Simulation summary

* ordered VSi₀.₅Ge₀.₅ (space group Pmmm), keeping the Ti₂SiGe lattice: rev-vdW-DF2 density of states N(E) averaged over approximately E_F ± 0.2 eV 0.956 states/eV per atom, Fermi velocity averaged over the Fermi surface 3.688 10⁵ m/s
* Pd₂Cu₇Sn₃ (space group Imm2), keeping the Ni₂Cu₇Sn₃ lattice: r²SCAN density of states N(E) averaged over approximately E_F ± 0.4 eV 0.289 states/eV per atom